First-principles data

Calculations on the transition state in the aqueous cleavage of the Ge-Si bond of GeH(GeH3)2-SiH3 (a cluster model of SiGe) by HF (3 further explicit waters, etchant at 1 mol/L, direct path with no adduct; at this point: Ge-F forms, Ge-Si breaks and H transfer) with B3LYP-D4/C-PCM yield a Ge-Si distance (bond to the leaving group) of 2.672 Å, a magnitude of the imaginary frequency of 1069 cm-1, a Ge-F distance (forming bond) of 2.915 Å and an angle between the forming bond and the bond to the leaving group of 63 degrees. Calculations on the reaction [C2H5S]* + Ru(EtCp)2 → EtCp* + [C2H5S]Ru(EtCp) (Ru(EtCp)2 = bis(ethylcyclopentadienyl)ruthenium) at a full inhibitor layer of diethyl sulfide (bound by Et2S → C2H5S* + C2H5*; 2.5 per nm²) on bare Ru(0001) surface (1.57 nm² cell) with rev-vdW-DF2//r²SCAN+rVV10 (remark: not checked against measurements; from a constrained structure, not a true saddle) yield a transition-state energy (relative to the separated reactants) of 1.77 eV and an activation barrier (from the adsorbed state) of 2.48 eV. Calculations on Rh_i in 4H-SiC (in its lowest form at each charge) with HSE06 hybrid DFT (remark: the spin is unsure; not checked against measurements) yield a change in formation energy at a hydrostatic volume change of -1.5% (charge +1, Fermi level at the valence band top) of 322 meV, a change in formation energy at a hydrostatic volume change of +1.5% (charge +1, Fermi level at the valence band top) of -310 meV, a change in formation energy at -2% biaxial strain in the (001) plane (charge +1, Fermi level at the valence band top) of 961 meV, a change in formation energy at +2% biaxial strain in the (001) plane (charge +1, Fermi level at the valence band top) of -730 meV, a change in formation energy at -1% strain under uniaxial stress along [100] in the most favourable orientation (charge +1, Fermi level at the valence band top) of 236 meV and a change in formation energy at +1% strain under uniaxial stress along [100] in the most favourable orientation (charge +1, Fermi level at the valence band top) of -133 meV. Calculations on an N atom (bonded to 2 C and Ti; one of 3 alike) of intact adsorbed Ti(NMe2)4 on amorphous Si3N4 with 4.3 NH2 and 4.3 NH per nm² (coverage 0.86 per nm²) with r²SCAN+rVV10 (remark: one small patch, and a learned potential made the glass; the surface is metastable, as it has a lower form; partly dissociated, with a bond stretched by over 18%; a bond of the surface opens) yield a shortest bond length N-C of 1.44 Å, a longest bond length N-C of 1.45 Å, a bond length N-Ti of 1.91 Å and a height above the adsorbate-free surface's top heavy atom of 1.8 Å. With ωB97X-D3(BJ), we obtain for gaseous TaCl4(O2CH)⁺ (doublet, cation of: tetrachloro(formato)tantalum) a Hirshfeld charge on the Ta atom of 0.71 e, a least positive Hirshfeld charge on one Cl atom of 0.03 e, a most positive Hirshfeld charge on one Cl atom of 0.11 e, a Hirshfeld charge on the formato ligand of 0.02 e, a Hirshfeld spin population on the Ta atom of 0.00 and a lowest Hirshfeld spin population on one Cl atom of 0.00. Calculations on an isolated pair of neutral Al and Au atoms (lowest electronic state found, spin-unrestricted) with scalar-relativistic CCSD(T) (remark: unlike r2SCAN's) yield a net number of unpaired spins (0.6 Å apart) of 0.00, a net number of unpaired spins (0.7 Å apart) of 0.00 and a net number of unpaired spins (1.2 Å apart) of 0.00. Calculations on Σ3 [1-10] asymmetric tilt grain boundary with (11 11 -1)/(115) boundary planes in fcc Rh with r2SCAN meta-GGA (remark: not checked against measurements; the cut leaves faces that lie above the crystal's plain ones) yield a work of separation of 4.63 J/m². Calculations on an extra Al atom in amorphous La2O3 (charge +3, mean over cells) with HSE06 on r²SCAN geometries (remark: not checked against measurements; a learned potential made the glass; may be too low, as a lower state was found; a lower path may be missing) yield a barrier to migrate 10 Å from its lowest site of 5.70 eV. Calculations on a free-standing 0.79 nm diameter [110] nanowire of Mo (Im-3m) (14 atoms per repeat) with r2SCAN meta-GGA (remark: magnetic here, unlike the bulk, perhaps spuriously) yield a largest atomic magnetic moment of 0.31 μB, a lowest atomic magnetic moment (negative if opposed to the largest) of -0.04 μB and a net sum of the atomic magnetic moments (per 14-atom cell) of 2.28 μB. With GGA-PBEsol, we obtain for polar Pca2₁ orthorhombic ZrO2 (clamped to the polar phase's (111) plane at -1% biaxial strain, in its own lowest orientation) (remark: not checked against measurements) an energy relative to the polar Pca21 film of -0.1 meV per formula unit. Calculations on an O atom (neighbours Zn at 1.95 Å (which has 4 O), Zn at 1.96 Å (4 O), Zn at 2.00 Å (2 O), Zn at 2.24 Å (5 O); 3.77 Å from the defect) at an O vacancy holding one H (charge -1; as H on metal; the missing O was bonded to 4 Zn; nearest metals Zn at 1.8 Å, Zn at 1.9 Å, Zn at 2.2 Å, Zn at 2.8 Å and Zn at 3.4 Å) in indium zinc oxide (amorphous, 1 In per 5 Zn) with HSE06 on r²SCAN geometries (remark: such values missed their lab check; a learned potential made the glass; it may ionize in a larger cell; metals trap two of the electrons, and in HSE06 such forms are almost never as stable as charge +1; the sign means little, as η is near 1) yield a quadrupole coupling C_Q of ¹⁷O of -3.49 MHz and a field-gradient asymmetry η of 0.95. Calculations on the gas-phase reaction RuH2(CO)4 → RuH2(CO)3 + CO with a collision-limit estimate on PBE0-D3(BJ) (remark: not checked against measurements) yield a log10 of an upper bound on the high-pressure rate constant in s⁻¹ (200 °C) of 0.4, a log10 of an upper bound on the high-pressure rate constant in s⁻¹ (300 °C) of 3.5 and a log10 of an upper bound on the high-pressure rate constant in s⁻¹ (400 °C) of 5.7. Calculations on Cl at the asymmetric 35.4° grain boundary (1 -4 1)/(-11 -4 5) (Σ27) in L12 Al3Sc (lowest arrangement found, 1.88 solute atoms per nm²) with r²SCAN + Landauer transport (remark: this method missed its lab check on pure metals' clean boundaries; the solute changed the boundary's structure; a lower structure may exist) yield a specific resistance added to the clean boundary's of 0.3 fΩ m², a specific resistance of 2.07 fΩ m², a mean electron reflection probability (incident from the (1 -4 1) grain) of 54.7 %, a mean electron reflection probability (incident from the (-11 -4 5) grain) of 53.7 % and a Landauer conductance per area of 0.2616 ×10¹⁵ S/m². With PBE0-D3(BJ)//ωB97X-D3(BJ), we obtain for RuCl2 → RuCl + Cl (gas phase) (remark: not checked against measurements) a bond dissociation energy at 0 K of 4.00 eV. With a collision-limit estimate on ωB97M-V//PBE0-D3(BJ), we obtain for the gas-phase reaction V(OiPr)4 → V(OiPr)3 + OiPr (remark: not checked against measurements) a log10 of an upper bound on the high-pressure rate constant in s⁻¹ (200 °C) of -16.2, a log10 of an upper bound on the high-pressure rate constant in s⁻¹ (300 °C) of -9.6 and a log10 of an upper bound on the high-pressure rate constant in s⁻¹ (400 °C) of -5.0. Calculations on the gas-phase dissociation IrCp(CO)(PMe3)⁺ → IrCp(CO)⁺ + PMe3 with ωB97M-V//ωB97X-D3(BJ) (remark: not checked against measurements) yield a dissociation energy at 0 K of 3.71 eV. Calculations on thermal ALD of Ir on Ir(111) using sequential pulses of CpIr(C2H4)2, NH3 and H2 (doses: 10 Pa for 2 s then 100 Pa for 10 s then 100 Pa for 10 s, with 5 s purges) with a mean-field microkinetic model on optB88-vdW//rev-vdW-DF2 (worse than guessing on published processes) (remark: this model missed its lab check; the model has no sink for the precursor's carbon, so any that stays limits growth; self-limited growth, with solid C favoured) yield a net Ir growth per cycle (400 °C) of 1.9 atoms/nm². Calculations on an In atom (neighbours O at 2.06, 2.07, 2.13, 2.16 and 2.24 Å; nearest metal Zn at 2.87 Å; 7.41 Å from the defect) at an O vacancy holding one H (charge 0; as H on metal; the missing O was bonded to 2 In and 2 Zn; nearest metals Zn at 1.7 Å, Zn at 1.7 Å, In at 2.7 Å, Ga at 3.0 Å and In at 3.2 Å) in amorphous InGaZnO4 cooled from the melt at 270 K/ps with r2SCAN meta-GGA (remark: not checked against measurements; a learned potential made the glass; the structure isn't a minimum in HSE06; it may ionize in a larger cell; this method's Ga and In couplings were 30 to 70% too small in two measured radicals; the isotropic part lacks core polarization; this form is never the stable one in HSE06) yield an isotropic ¹¹⁵In hyperfine coupling of 110 MHz, a principal ¹¹⁵In hyperfine value (smallest in size) of 107 MHz, a principal ¹¹⁵In hyperfine value (middle in size) of 107 MHz and a principal ¹¹⁵In hyperfine value (largest in size) of 118 MHz. Calculations on the RuF5–purge–SiHCl3–purge–H2–purge sequence for thermal atomic layer deposition of RuSi on RuSi(110) (CsCl prototype, Ru/Si surface termination) (doses: 10 Pa for 2 s then 100 Pa for 10 s then 100 Pa for 10 s, with 5 s purges) with a mean-field microkinetic model on optB88-vdW//rev-vdW-DF2 (worse than guessing on published processes) (remark: this model missed its lab check; some by-products' volatility is assumed; saturation is unsure, as dense layers rebuild the surface; a dose's limit may be the assumed depth at some temperatures; near this end, a gap in growth may be false, as a full layer can jam in the model) yield a lowest temperature of the ALD window (scanned from 50 to 400 °C) of 350 °C. Calculations on Ru_i in Si-I (charge +1, spin 1/2, about D2d symmetry, nucleus: Ru with 10 Si at 2.44 to 2.77 Å, part of the defect and with the most spin) with PBEsol on HSE06 geometries (remark: transition-metal guests' couplings missed their lab check; the orbital term is left out, and may be large) yield an isotropic ¹⁰¹Ru hyperfine coupling a of 22.5 MHz and an axial ¹⁰¹Ru hyperfine coupling b (A∥ = a + 2b) of -12.5 MHz. Calculations on N on O's site in amorphous In-Ga oxide (In:Ga = 2:1) (at an O site originally bonded to Ga at 1.87 Å, Ga at 1.89 Å, In at 2.41 Å, In at 2.47 Å) with HSE06 hybrid DFT (remark: a learned potential made the glass; not checked against measurements, and a related check on crystals missed; one site in one model) yield a reaction energy of filling the O vacancy (negative if favourable) (from ½N2, charge 0 when empty and -1 when filled, Fermi level at the conduction band minimum) of -0.90 eV and a reaction energy of filling the O vacancy (negative if favourable) (from ½N2, charge +2 when empty and -1 when filled, Fermi level at the conduction band minimum) of -0.31 eV. Calculations on Ti on Hf's site (3.2 Å into the monoclinic HfO2(010) from the electrode's outer plane; nearest its centre are Ti at 0.0 Å, O at 1.8 Å and O at 1.9 Å) in a stack of TiN(001)/m-HfO2(010)/TiN(001) stack with 3.7 extra O atoms per nm² with PBEsol on r²SCAN geometries (remark: atoms' shifts narrowly missed their lab check; one small model of the interface) yield an initial-state O 1s binding-energy shift caused by the defect (one atom 3.5 Å from the defect's centre) of -0.04 eV, an initial-state Ti 2p binding-energy shift caused by the defect (one atom 3.6 Å from the defect's centre) of 0.04 eV and an initial-state O 1s binding-energy shift caused by the defect (mean over 2 atoms 3.6 Å from the defect's centre) of 0.03 eV. Calculations on the initial uptake of HfCl4 after the inhibitor trimethoxy(propyl)silane (100 Pa; a full layer wherever it stays) on amorphous MoO3 with 4.1 OH per nm² (a model of molybdenum's native oxide) versus amorphous SiO2 with 4.1 OH per nm² (precursor at 10 Pa) with transition-state theory on HSE06-D3(BJ)//r²SCAN+rVV10 (no better than guessing on published processes) (remark: r2SCAN+rVV10 missed its lab check on sticking probabilities; first steps on ideal surfaces, not a film's selectivity; one patch of a glass that a learned potential made; the slab has a lower form; this approach missed its lab check on selectivity; uptake on oxidised Mo is rough) yield a log10 of the uptake rate on oxidised Mo over that on SiO2 (150 °C) of -0.2, a log10 of the uptake rate on oxidised Mo over that on SiO2 (250 °C) of -0.4 and a log10 of the uptake rate on oxidised Mo over that on SiO2 (350 °C) of -0.7. With HSE06 hybrid DFT, we obtain for N_O in beta-Ga2O3 (C2/m, no. 12) (on the O site with 3 Ga neighbours at a mean 1.87 Å, net spin 1 μB at charge +2 and 0 μB at charge +1, in a metastable form at charge +2) (remark: one charge would lose its carrier to a band; such barriers missed their lab check, and real ones can be far lower) a classical capture barrier from the configuration-coordinate curves (electron capture at charge +2) of 1.42 eV.